DFT results

compound, case, theory, remark, result
amorphous oxide of Ga and Zn in the atomic ratio 2:1, "O atom (neighbours Ga at 1.85 Å (which has 4 O), Ga at 1.87 Å (3 O), Zn at 2.17 Å (6 O); 2.92 Å from the defect) at an O vacancy (charge 0; the missing O was bonded to 2 Ga and 1 Zn; nearest metals Ga at 1.5 Å, Ga at 1.7 Å, Zn at 2.2 Å, Ga at 3.2 Å and Ga at 3.3 Å)", LAK with a full core hole on r²SCAN geometries, such values missed their lab check; a learned potential made the glass, change in oxygen K-edge X-ray absorption onset energy from that of the same atom without the defect -1.08 eV; O K-edge absorption centroid shift relative to the same atom without the defect 0.17 eV
gas-phase dissociation Sc(NH2)(NEtMe)2⁺ (rearranged) → Sc(NH2)(NEtMe) + NEtMe⁺ (rearranged), -, ωB97M-V//ωB97X-D3(BJ), not checked against measurements, 0 K dissociation energy 2.06 eV